Y5Sb2 [C2/c]
functional: r2SCAN+rVV10
formation energy: -0.78 eV per atom